Crystal  Theory  Result
Pm-3m ScAl3(110) on Pmc21 AlInN2(100) [wurtzite (11-20)]  r²SCAN+rVV10  minimum interfacial distance 1.81 Å; interface dipole Δ 0.38 eV
Sr(111) on a SrF₂(110) substrate  r²SCAN+rVV10  interfacial distance 2.28 Å